compound	space group	case	method	result
tetragonal CoNiTe2O2	No. 99	+2.4% isotropic strain within the (001) plane	LDA+U	electronic DOS in a window of about ±0.2 eV centered on the Fermi energy 0.631 states/eV per atom; near-EF spin polarization -26.86 %; maximum spin magnetic moment on a single atom 2.336 μB
orthorhombic Zn6STe5	No. 21	-	r2SCAN+rVV10	theoretical E_gap 1.7 eV